## clean Pt(111), inhibitor layer of (dimethylamino)trimethylsilane (bound by SiMe3(NMe2) → SiC5H14N* + ½ H2), 0.6 molecules per nm² in a 1.67 nm² surface cell
r²SCAN+rVV10 results
mean length of the C-Pt bonds to the surface: 2.06 Å
mean length of the N-Pt bonds to the surface: 2.17 Å
mean Bader charge of a molecule's largest adsorbed fragment: 0.22 e
change in the cell's dipole moment from the uninhibited surface (positive if its positive end points outward): 1.02 e Å